Simulation summary

Task: estimate the r2SCAN on HSE06 geometries result for Tc replacing Ge in argutite (GeO₂) (charge -1, spin 1, about D2h symmetry, nucleus: Tc with 6 O at 2.00 to 2.01 Å, part of the defect and with the most spin) (remark: transition-metal guests' couplings missed their lab check; the orbital term is left out, and may be large).
Answer: isotropic hyperfine coupling constant a_iso of ⁹⁹Tc -398 MHz and ⁹⁹Tc dipolar hyperfine constant b (A∥ = a + 2b) 64.8 MHz

Q: What does DD-PBE0 on HSE06 geometries give for Tc on C's site in C in Fd-3m (charge +1, spin 1, about Td symmetry, nucleus: Tc with 12 C at 1.84 to 2.58 Å, part of the defect and with the most spin) (remark: transition-metal guests' couplings missed their lab check; the orbital term is left out, and may be large)?
A: The isotropic hyperfine coupling constant a_iso of ⁹⁹Tc is -189 MHz and the ⁹⁹Tc dipolar hyperfine constant b (A∥ = a + 2b) is 0.00 MHz.

Q: What does HSE06 give for Tc replacing Zn in wurtzite ZnO in P6₃mc (charge +2, spin 1/2, about Cs symmetry, nucleus: Tc with 5 O at 1.84 to 2.15 Å, part of the defect and with the most spin) (remark: transition-metal guests' couplings missed their lab check; the ground state is unsure; the orbital term is left out, and may be large)?
A: The isotropic hyperfine coupling constant a_iso of ⁹⁹Tc is -339 MHz and the ⁹⁹Tc dipolar hyperfine constant b (A∥ = a + 2b) is -134 MHz.

Task: estimate the HSE06 result for Tc replacing Sn in cassiterite (SnO₂) (charge +2, spin 1/2, about D2h symmetry, nucleus: Tc with 6 O at 1.89 to 1.93 Å, part of the defect and with the most spin) (remark: transition-metal guests' couplings missed their lab check; the orbital term is left out, and may be large).
Answer: isotropic hyperfine coupling constant a_iso of ⁹⁹Tc -280 MHz and ⁹⁹Tc dipolar hyperfine constant b (A∥ = a + 2b) -137 MHz